Computed values

DFT-LDA gives As substituting for Ge (site 1 of 4) in Sn2Si5Ge7 [I-4m2] (1 in 14) an energy of substitution of 0.5 eV.
B1WC gives Cu2Hg4Al2Te3Se5 [Pm] (remark: doubtful: it includes the strain energy of another functional's geometry) a mixing energy relative to CuHg2AlTe4 and CuHg2AlSe4 in the Pmn21 structure of 20.66 meV atom⁻¹.
GGA-PBEsol gives Zn substituting for Sn in Y5Sn3 [P63/mcm] (1 in 12) an energy of substitution of 1.9 eV.
HSE gives substitutional platinum on the rhodium site (PtRh) (8-fold site) in Ga1 Rh4 Sc3 [R-3m, No. 166] (1/16 substitution) an average DOS within approximately ±0.4 eV of the Fermi level of 0.271 states/eV per atom.
vdW-DF2 gives the (010) surface of TiTaW2 [Imm2] (4.5 Å film) a surface energy per unit area of 2.2 J m-2.
MVS gives TiPt2Al4 [R-3m] a net magnetization of 0.1 μB/atom.
HISS gives substitutional iron on the copper site (FeCu) in Cu2 Ru1 Y4 Zn1 [R-3m, No. 166] (1/8 substitution) an average DOS within approximately ±0.4 eV of the Fermi level of 0.478 states/eV per atom.
TASK gives a (110)-oriented surface of Au1 Ni1 Ta1 Ti1 [P4mm, No. 99] (t_film = 4.5 Å) a theoretical energy gap of 0.0 eV.